First-principles data

aluminum nitride, Ga_Al–Ca_Al center, charge 0, spin 1/2, about C1 symmetry, nucleus: N with 2 Al at 1.90 to 1.93 Å, 1 Ga at 1.95 Å and 1 Ca at 2.22 Å, with the most spin
functional: r2SCAN on HSE06 geometries
remark: in a test radical the isotropic part was over 25% off the all-electron value
¹⁴N Fermi contact hyperfine constant: 44.1 MHz
dipolar hyperfine coupling T of ¹⁴N (A∥ = A_iso + 2T): 33.7 MHz